Calculated properties

bare W(110), Al atom (in C2H6Al; bonded to 2 C, and to 4 W of the surface) of the adsorbed product of the step AlHMe2 → AlMe2* + H*, coverage 0.88 per nm²
functional: RPBE ΔSCF on r2SCAN+rVV10 geometries
remark: its lab check passed, but had no case like this; its calibration, in a metal, may not carry over; the product may have lower forms
Al 2p3/2 BE (vs. EF, one-point calibration to experiment): 72.31 eV

reaction Ti(N(CH3)2)2Cl2* → Ti(N(CH3)2)2Cl* + Cl* on Al-terminated Al3Ti(110) precovered with 8.6 Cl per nm², 1.4 nm² cell
functional: harmonic transition-state theory on optB88-vdW//rev-vdW-DF2
remark: the same calculation in rev-vdW-DF2 missed its lab check on clean surfaces' barriers; the surface itself rearranges; the layer rearranges into a higher form than its reference, and a lower one may exist; may include a further rebuilding of the surface; the layer is metastable; only an estimate, as no saddle converged; may be too fast, as any rise to the separated fragments isn't counted
log10 of the forward rate constant in s⁻¹ at 200 °C: -6.0
log10 of the forward rate constant in s⁻¹ at 300 °C: -2.8
log10 of the forward rate constant in s⁻¹ at 400 °C: -0.6
log10 of the reactive sticking coefficient at 300 °C, neglecting site blocking by the layer: -13.5